First-principles data

Q: What does HSE06 give for the (110) Pd$_3$CoFe$_2$ surface (P4/mmm, tetragonal) (3.7 Å thick) (remark: doubtful: the cells may be in different spin or electronic states, so their differences needn't come from the stated change)?
A: The work function is 4.63 eV.

Task: estimate the HSE06 result for Sc3RhAu2 (P4/mmm).
Answer: calculated band gap 0.00 eV

Q: What does PBEsol give for Ca$_2$Cs$_2$H$_2$ClF$_3$ (Fmmm, orthorhombic)?
A: The heat of formation is -2.25 eV/atom.

Task: estimate the HSE06 result for arsenic at the silicon position (AsSi) in Pt$_2$EuSi$_2$ (C2/m, monoclinic) (1 in every 12 substituted) (remark: doubtful: the result may have an error that comes from the set-up or the analysis).
Answer: M$_{tot}$ per cell 0.058 μB

Task: estimate the GAM result for a neutral Sn vacancy (9-fold site) in Y3NiSn5 (P31m) (27-atom cell).
Answer: mean density of states in a window of roughly ±0.4 eV centred on E$_F$ 0.604 states/eV per atom

Q: What does PBEsol give for Gd substituting for Nb in Nb (Im-3m) (1 in 32)?
A: The mean density of states in a window of roughly ±0.4 eV centred on E$_F$ is 1.412 states/eV per atom, the spin polarization ratio near the Fermi energy is 0.55 %, the M$_{tot}$ per cell is 7.596 μB and the maximum local spin moment is 7.049 μB.

Q: What does PET-OMat-S (machine-learned potential) give for PtCaP (P2$_1$3, cubic)?
A: The lowest optical phonon frequency at Γ (imaginary shown as negative) is 60.89 1/cm.

Q: What does HISS give for a (0001) surface slab of RhIr$_2$Mg$_6$ (~8 Å thick, indexed on the ordered crystal's axes, outermost Mg replaced by Ag)?
A: The work function is 4.15 eV.